| Crystal | Symmetry | Method | Remark | Pockels coefficient r31 [pm/V] | Pockels coefficient r21 [pm/V] | Pockels coefficient r11 [pm/V] | Pockels coefficient r62 [pm/V] |
|---|---|---|---|---|---|---|---|
| Cu₂ZnSiTe₃S | Cm | r2SCAN meta-GGA | signs depend on the cell's orientation | 1.38 | 0.75 | 0.74 | 0.60 |